Computed values

| crystal | symmetry | theory | theoretical Eg [eV] |
|---|---|---|---|
| Zr2Pd2Ag2InAl | P-4m2 | HSE06 hybrid DFT | 0.00 |